DFT results

We ran r2SCAN on the Σ13(510) GB of Mo (V_Mo at the tightly packed site) and found that its segregation energy per defect is -2.94 eV, its boundary energy is 2.01 J/m², its excess volume is 0.218 Å and its specific resistance is 0.5854 fΩ m².
We ran a tunnelling model on HSE06+SOC on S substituting for Si in plane 4 (site 1, 4 Si neighbors) at the a-Ti0.50Si0.50/Si interface, wide sample 9 and found that its log10 of the contact resistivity in Ω cm² is -9.36.